## La2PI2 [#164], r2SCAN-relaxed structure
r²SCAN + Boltzmann transport with a constant mean free path results
remark: this method missed its lab check; without dispersion, so weakly bound layers or chains may lie too far apart; so anisotropic that a polycrystal's value can lie far from the mean; numerically unsure, as it hardly conducts in one direction
ordinary low-field Hall coefficient R_H for B ∥ a at 295 K (negative for electrons): -5.41 ×10⁻¹⁰ m³/C
low-field ordinary Hall coeff. (295 K, B ∥ c, n-type negative): -10.2 ×10⁻¹⁰ m³/C
orientation-averaged normal Hall coefficient at 295 K (low field, negative for n-type conduction): -7.00 ×10⁻¹⁰ m³/C

## reaction Al(dmap)Cl2* → AlCl2* + dmap* on Al/Ni-terminated NiAl(110), dmap: 1-dimethylamino-2-propoxide
r²SCAN+rVV10//rev-vdW-DF2 results
remark: the same calculation in rev-vdW-DF2 missed its lab check; an adsorbate has partly split; DFT didn't follow the whole path
forward barrier E_a,fwd, referenced to the adsorbed reactant: 1.28 eV

## (Be, W) co-doped rutile TiO2 with 1 Be and 1 W on Ti sites in 8 formula units, configuration: lowest energy found, geometry: stress-free, space group: P1, axes: ideal rutile with a ≤ b, single domain, 0 K, fixed strain
DFT (LDA) results
remark: the same calculation in r2SCAN+rVV10 missed its lab check; the rutile cell is partly reconstructed; the cell is polar, so this may be a frozen ferroelectric's response; undoped rutile TiO2 comes out much too soft
lowest principal static dielectric constant: 42.9
middle eigenvalue of the static dielectric tensor: 55.0
maximum static dielectric eigenvalue ε_max: 79.9

## freestanding Hf0.5Zr0.5O2 membrane with (010) faces and 6 cation layers, derived from the polar oIII polymorph (Pca2_1), polarization along c, alternating Hf and Zr planes, 1 O per 27 Å² cell on each surface replaced by 2 Cl each
r²SCAN+rVV10 results
remark: not checked against measurements
mean cation–anion bond length in cation layer 1 (numbered from the surface, average of the two faces): 2.210 angstrom
mean cation–anion bond length in cation layer 2 (numbered from the surface, average of the two faces): 2.141 angstrom
mean cation–anion bond length in cation layer 3 (numbered from the surface, average of the two faces): 2.140 angstrom

## amorphous InGaZnO4 of low density (4.75 g/cm³), O atom (bonded to 1 In, 1 Ga and 1 Zn; 3.99 Å from the defect) at an O vacancy (charge +2; the missing O was bonded to 1 In and 2 Ga; nearest metals In at 2.5 Å, Ga at 2.6 Å, Ga at 2.8 Å, Zn at 3.3 Å and Zn at 3.3 Å)
DFT (r2SCAN) results
remark: not checked against measurements; a learned potential made the glass; without the cell's charged background, about 0.2 eV higher per unit of positive charge; with the core hole its sign may differ
O 1s binding energy shift in the initial-state approximation, relative to the O mean in the pristine film: -0.03 eV
O 1s BE shift (initial state only, same atom, defective minus pristine): 0.00 eV

## interstitial H near the interface of amorphous Al2O3 on amorphous InGa3Zn2O8, 4.0 Å into the amorphous InGa3Zn2O8 from interface 1, bonded to 1 O at charge +1, bonded to 1 Ga + 1 Zn at charge -1
TASK results
remark: one site in one model; shallow levels aren't counted; includes a wider rearrangement of the stack
preferred charge state for a Fermi level at the valence band top of amorphous InGa3Zn2O8: 1 e
thermodynamically stable charge state for E_F at the a-InGa3Zn2O8 CBM: -1 e

## dehydrated amorphous SiO2 with strained, exposed Si sites and 1.4 free OH/nm², Cl atom (bonded to Si of the surface) of reacted ZrCl4 (split into Cl3Zr (on O) and Cl (on Si)), coverage 0.69 × 10¹⁴ cm⁻²
r²SCAN ΔSCF on r²SCAN+rVV10 geometries results
remark: its lab check passed, but had no case like this; one small patch, and a learned potential made the glass; the surface is metastable, as it has a lower form; other products may be lower
chlorine 2p3/2 ionisation energy referred to the adsorbate-free surface's vacuum level after calibration against a single measured line: 206.00 eV

## the gas-phase reaction PdCp(allyl) + H2 → PdCpH + propene
r²SCAN-D4//PBE0-D3(BJ) results
remark: not checked against measurements
ΔrH(298 K): 133.7 kJ mol⁻¹

## aqueous equilibrium [Al(C2O4)2(H2O)2]⁻ + C2O4²⁻ ⇌ [Al(C2O4)3]³⁻ + 2 H2O, ligand, in any protonation state: oxalate
PBE0-D3(BJ)/SMD//B3LYP-D4 with no outer waters results
remark: the same calculation in ωB97M-V/SMD missed its lab check; the method's mean absolute error on like measurements is 8.8 log units
common logarithm of the equilibrium binding constant at 25 °C: 14.9

## P42/nmc-phase ZrO2 whose cation sites are 6.25% Ga and whose O sites are 1.56% vacant, the vacancies compensating the dopant, -2% biaxial strain relative to the polar phase's (001) plane, lowest-energy orientation for this phase, one Zr30Ga2O63 SQS cell
DFT (PBEsol) results
remark: the same calculation in r2SCAN+rVV10 missed its lab check
average low-frequency dielectric constant at constant strain: 36.9
strain-clamped static relative permittivity normal to the film, fourfold axis perpendicular to the film normal: 46.4
lowest principal static dielectric constant at constant strain: 20.9
intermediate principal low-frequency dielectric constant at constant strain, ionic plus electronic: 43.3
maximum principal static dielectric constant, strain-clamped: 46.6

## germanium (100) surface in the 2×1 reconstruction with one hydrogen atom at each end of every dimer, etch step (*Ge)2(*GeH)GeH + H2O(g) + NH3(g) → (*Ge)2(*GeH)Ge(OH) + H2(g) + NH3(g) (H2O replacing H, with NH3 as the proton's relay), 1.28 nm² slab model
r²SCAN+rVV10 results
Ge-O distance at the transition state (a bond that the reaction forms): 1.87 Å
N-H distance at the transition state (a bond that the reaction forms): 1.03 Å
H-H distance at the transition state (a bond that the reaction forms): 1.07 Å
oxygen–hydrogen separation in the transition state for the bond that breaks: 1.93 angstrom
nitrogen–hydrogen separation in the transition state for the bond that breaks: 1.25 angstrom
germanium–hydrogen separation in the transition state for the bond that breaks: 1.84 angstrom

## the gas-phase reaction Ti(SiH3)(OMe)3 → Ti(OMe)3 + SiH3
PBE0-D3(BJ) results
remark: not checked against measurements
bond dissociation enthalpy at 298 K: 196.6 kJ mol⁻¹
ΔrS(298 K, 1 bar): 192 J/(mol K)

## SnSe2 monolayer supported on a polar α-In2Se3-like Ga2Se3 monolayer, 1×1 top layer, 1×1 polar bottom layer strained to fit, its intrinsic dipole pointing to SnSe2 above its fourfold side
rev-vdW-DF2 results
remark: not checked against measurements; rough, as the gap is nearly or fully closed
VB offset (positive when the SnSe2 edge lies above the polar layer's): -0.699 eV
E_V − E_vac for SnSe2 (E_vac taken beneath the polar layer): -6.937 eV
CBO (SnSe2 CBM minus polar-layer CBM): -1.157 eV
SnSe2 CBM referenced to the vacuum level on the polar-layer side: -6.227 eV

## SiH2CH3* ⟶ SiHCH3* + H* at the Si-terminated (011) facet of RhSi (MnP structure type, lattice constants b < a < c)
rev-vdW-DF2 results
remark: not checked against measurements
ΔE_rxn (species adsorbed separately): -0.10 eV

## CH2NHC adsorbed on the Ir (111) facet
rev-vdW-DF2 results
net Bader charge of the adsorbate: -0.34 e
ΔWF on adsorption, 1.03 nm² per adsorbate: -0.91 eV
maximum harmonic vibrational wavenumber of the adsorbate: 3362 1/cm

## Mo(cyclo[CCHCHCHCHCH])(C6H6) adsorbed on Mo/N-terminated β-Mo2N(001)
r²SCAN+rVV10//rev-vdW-DF2 results
remark: the same calculation in rev-vdW-DF2 missed its lab check
formation energy with Mo(s), CH4(g) and H2(g) as reference states: 11.35 eV

## gaseous BH2(SMe), name: (methanethiolato)borane
ωB97X-D3(BJ) results
Hirshfeld partial charge on boron: 0.07 e
Hirshfeld net atomic charge of each hydrogen atom bonded only to the central boron atom: -0.05 e
Hirshfeld charge on the methanethiolato ligand: 0.03 e

## AsOBr2⁺ (rearranged) + Br + 2e⁻ channel in the electron ionization of gas-phase AsOBr3
PBE0-D3(BJ)//ωB97X-D3(BJ) results
remark: not checked against measurements
thermochemical reaction threshold ΔE(0 K): 11.31 eV

## the reactant complex of the gas-phase ligand exchange Pt(CH2CHCH2)2 + Zn(C2H5)2 → Pt(CH2CHCH2)(C2H5) + Zn(CH2CHCH2)(C2H5), singlet
r²SCAN-D4//ωB97X-D3(BJ) results
remark: not checked against measurements
enthalpy relative to the separated reactants at 298 K: -39.5 kJ mol⁻¹

## O vacancy near the interface of monoclinic HfO2(001) on amorphous SiO2, interface 2 + 5.9 Å into m-HfO2, 3 hafnium neighbours
hybrid DFT (HSE06) results
remark: one site in one model
net magnetic moment (spin only) in charge state +1: 1 μ_B
shortest Hf···Hf separation across the vacancy, charge state +1: 3.45 angstrom
largest Hirshfeld-projected spin on any one atom, an Hf atom, charge state +1: 0.28 μ_B

## zincblende GaAs, P_Ga, charge state q = 0
DFT (PBEsol) results
remark: from a small supercell, whose images affect the defect strongly; the force constants are rough
harmonic phosphorus–arsenic stretch constant for the 4 closest arsenic atoms: 3.4 eV/Å²

## C [Fd-3m], interstitial Mo, neutral, 1e20 defects/cm³
r²SCAN + T-matrix and Boltzmann transport results
remark: this method missed its lab check
⟨τ_ph-def⁻¹⟩ at 4 THz (IFC perturbation only): 0.36 ns⁻¹
⟨τ_ph-def⁻¹⟩ at 6 THz (IFC perturbation only): 1.9 ns⁻¹
⟨τ_ph-def⁻¹⟩ at 8 THz (IFC perturbation only): 6.2 ns⁻¹
⟨τ_ph-def⁻¹⟩ at 12 THz (IFC perturbation only): 41 ns⁻¹
⟨τ_ph-def⁻¹⟩ at 16 THz (IFC perturbation only): 200 ns⁻¹
⟨τ_ph-def⁻¹⟩ at 24 THz (IFC perturbation only): 160 ns⁻¹

## aqueous cleavage of the Si-O bond of Si(CH3)2(OSi(CH3)3)-OSi(CH3)3 by OH⁻, 3 additional explicit H₂O, etchant at 1 mol L⁻¹, associative reaction path
ωB97M-V/SMD//B3LYP-D4 results
remark: this method missed its lab check; in ωB97M-V/SMD it lies below a neighboring minimum, so is no barrier from that side
relative Gibbs energy of TS1 (Si-O formation, 25 °C, separated reactants taken as zero): 79.5 kJ mol⁻¹

## In-Ga-O in the amorphous phase (In:Ga at. ratio 1:1), O atom (bonded to 1 In and 2 Ga at 1.82 to 2.16 Å) (the higher in coupling of 2 such), defect-free quenched configuration #1
r²SCAN with semicore states results
remark: such values missed their lab check; a learned potential made the glass
nuclear quadrupole coupling constant C_Q of ¹⁷O: 5.58 MHz